First-principles data

When an O atom (bonded to 2 Ga and 1 Zn; 2.52 Å from the defect) at an O vacancy (charge +2; the missing O was bonded to 1 Ga and 2 Zn; nearest metals Zn at 2.1 Å, Zn at 2.1 Å, Ga at 2.5 Å, Zn at 2.9 Å and Zn at 3.3 Å) in gallium zinc oxide (amorphous, 1 Ga per 2 Zn) is calculated with r²SCAN (remark: such values missed their lab check; a learned potential made the glass; includes a lasting rearrangement of the glass), the ¹⁷O quadrupolar coupling constant C_Q is 5.82 MHz and the quadrupole asymmetry parameter η is 0.29.

When an O atom (bonded to 3 Ga; 2.74 Å from the defect) at an O vacancy with two H 2.7 and 4.2 Å away (charge +2; as one H on metal and a hydroxyl; the missing O was bonded to 3 Ga; the metals nearest to the vacant site are Ga at 2.0 Å, Ga at 2.1 Å, Ga at 2.4 Å, Ga at 2.8 Å and Ga at 3.4 Å) in gallium zinc oxide (amorphous, 5 Ga per 1 Zn) is calculated with HSE06 on r2SCAN geometries (remark: such values missed their lab check; a learned potential made the glass), the ¹⁷O quadrupolar coupling constant C_Q is 5.68 MHz.